Calculated properties

CuMgNaSe2 (P2/c, monoclinic) was studied in MS-B86bl, where its electron effective mass equals 0.36 m_e.
Bi7O12Sb (P1, triclinic) was studied in TASK, where its electron effective mass equals 0.57 m_e.
CaO3SSr3 (Pm-3m, cubic) was studied in SG4, where its electron effective mass equals 0.47 m_e.
Al2P2SSe5 (Cm, monoclinic) was studied in HLE16 (remark: doubtful), where its electron effective mass equals 0.47 m_e.
Br2Cl2Li2Mg (Cmmm, orthorhombic) was studied in MS1, where its electron effective mass equals 0.36 m_e.
Within HISS, Pb4Se2Te3Zn (R3m, rhombohedral) is found to have an electron effective mass of 0.21 m_e.
Within HISS, Al3InO4 (Amm2, orthorhombic) is found to have an electron effective mass of 0.88 m_e.
InNaSTe (Cc, monoclinic) was studied in HSE06 hybrid DFT, where its electron effective mass equals 0.25 m_e.
Sr2SbH (P4/nmm) was studied in DFT (PBEsol), where its electron effective mass equals 0.52 m_e.
Within DFT (PBEsol), CsKMg4P4Rb2 (I4mm, tetragonal) is found to have an electron effective mass of 0.18 m_e.
SrLu2S4 (Fd-3m) was studied in SOGGA, where its electron effective mass equals 0.47 m_e.
Within WC, Mg3S2Se2Te2Zn3 (C2, monoclinic) is found to have an electron effective mass of 0.15 m_e.